Calculated properties

Within GGA-PBE, a sheet of Hf3S2Se2Te2 (remark: doubtful) is found to have a work function φ of 4.9 eV.

The point defect Zn_Ga in a sheet of GaSe (sublattice concentration 1/18) was studied in GGA-PBEsol (remark: doubtful), where its work function φ equals 5.4 eV.

Within GGA-PBEsol, IrRu (11-20) (#187) (6.8 Å thick) is found to have a work function φ of 4.7 eV.

rutile VO2 (1 0 0) (4.5 Å thick) was studied in GGA-PBE, where its work function φ equals 5.1 eV. Measurements on VO2 (P21/c) find a work function of 4.81 eV.